[DFT (r2SCAN)] Ti9Mg7N16 (P2/m, monoclinic): bulk modulus = 230 GPa
[DFT (r2SCAN)] Zn2Be11S12 (C2/c): bulk modulus = 86 GPa